Simulation summary

With r2SCAN meta-GGA, we obtain for Li3BO in R-3m a mean atomic volume of 9.6 Å3/atom.

Calculations on rhombohedral BaThP2 in R-3m (temperature: 300) with derived from AMSET without the carriers' screening of phonons (r²SCAN's bands fitted to HSE06's, with spin-orbit coupling), and from the phonons' Boltzmann equation (r²SCAN) yield a ZT_max (n-type, T = 600 K, κph scaled from 300 K) of 0.25.